At the DFT-LDA level, tetragonal ordered Sr₀.₅Ca₀.₅HfN₂ (P4mm) (remark: doubtful) shows an effective mass of electrons of 0.29 m_0. According to r²SCAN+rVV10, rhombohedral SrTl₂O₂ (R3̄m) has an effective mass of electrons of 0.26 m_0. At the r2SCAN meta-GGA level, tetragonal Ga₄GeSb₂Te (I4̄2m) shows an effective mass of electrons of 0.03 m_0. According to r²SCAN+D3(BJ)-ATM, rhombohedral CdSiS₃ (R3̄) has an effective mass of electrons of 0.56 m_0. At the DFT (PBEsol) level, trigonal SrSbBiO₆ (P312) shows an effective mass of electrons of 0.43 m_0. At the GAM level, trigonal SrCa₂S₃ (P3̄m1) shows an effective mass of electrons of 0.47 m_0. At the r2SCAN meta-GGA level, rhombohedral Pb₆HgSTe₆ (R3m) shows an effective mass of electrons of 0.33 m_0. According to r2SCAN meta-GGA, tetragonal ordered Ag₃Ta₀.₅Nb₀.₅S₄ (P4̄m2) has an effective mass of electrons of 1.46 m_0.